DFT results

[HSE06 hybrid DFT] Eu2PBr (R-3m), (10-10) slab, thickness t = 7.3 Å: vacuum work function = 2.85 eV
[DFT (PBEsol)] IrAuSn4 (P4/mmm), (101) surface, 15.0 Å film: vacuum work function = 4.19 eV
[r2SCAN meta-GGA] MgScCu2 (Fm-3m), (110) slab, thickness t = 6.7 Å: vacuum work function = 3.67 eV
[r2SCAN meta-GGA] Ba2Ca3Ag2 (C2/m), (001) surface, 8.8 Å film: vacuum work function = 2.76 eV
[r2SCAN meta-GGA] Rh4Co (I4/m), (110) slab, thickness t = 4.2 Å: vacuum work function = 4.54 eV
[HSE06 hybrid DFT] Fe4Zn3, (001)-oriented film, approximately 10 Å thick, {100} in cubic notation, with silver replacing the outermost zinc: vacuum work function = 4.16 eV
[DFT (PBEsol)] VCoPtPd (I-4m2), (100) slab, thickness t = 5.6 Å (remark: doubtful): vacuum work function = 4.75 eV
[r²SCAN+SOC] ThCr2Si2-type SrRh2As2, (101) slab, thickness t = 15.2 Å: vacuum work function = 4.23 eV
[r2SCAN meta-GGA] LaTeSe2O (P4/nmm), (100) slab, thickness t = 8.2 Å: vacuum work function = 4.58 eV
[HISS] LaNiCuSi2 (I-4m2), (100) surface, 8.2 Å film: vacuum work function = 3.94 eV
[r²SCAN+D3(BJ)] Ra2LuMoO6 (Fm-3m), (110) slab, thickness t = 5.9 Å: vacuum work function = 3.15 eV
[vdW-DF3-opt2] Ag4Sn (I4/m), (101) surface, 10.6 Å film: vacuum work function = 4.46 eV
[HSE06 hybrid DFT] V2Rh3 (Immm), (001) slab, thickness t = 13.7 Å: vacuum work function = 3.88 eV
[HSE06 hybrid DFT] Ta5VMo4 (P4/mmm), (101) slab, thickness t = 9.4 Å: vacuum work function = 3.76 eV
[r2SCAN meta-GGA] Cr2Rh3Pt4 (C2/m), (001) slab, thickness t = 22.9 Å (remark: not the ground state; doubtful): vacuum work function = 4.66 eV
[DFT (PBEsol)] V2MoPd (P4/mmm), (110) slab, thickness t = 10.8 Å: vacuum work function = 4.67 eV